Calculated properties

- gas-phase dissociative ionization e⁻ + Co(acac)(C4H6) → Co(C4H6) + acac⁺ (rearranged) + 2 e⁻, acac: acetylacetonato, ligand: butadiene: PBE0-D3(BJ)//ωB97X-D3(BJ) (remark: not checked against measurements; a ground state's spin is unsure) thermochemical threshold Eth(0 K) 12.64 eV
- the gas-phase dissociative electron attachment e⁻ + La(NH2)(NMe2)2 → La(NH2)(NMe2)⁻ + NMe2: PBE0-D3(BJ)//ωB97X-D3(BJ) (remark: not checked against measurements) thermochemical threshold Eth(0 K) 2.80 eV
- gas-phase dissociative ionization e⁻ + Sc(NH2)(OiPr)2 → Sc(NH2)(OiPr) + OiPr⁺ (rearranged) + 2 e⁻: ωB97M-V//ωB97X-D3(BJ) (remark: not checked against measurements) thermochemical threshold Eth(0 K) 10.63 eV
- gas-phase ion-pair formation e⁻ + ZnEt2(OH2) → ZnEt(OH2)⁺ + C2H5⁻ + e⁻: CCSD(T)//ωB97X-D3(BJ) (remark: not checked against measurements) thermochemical threshold Eth(0 K) 8.65 eV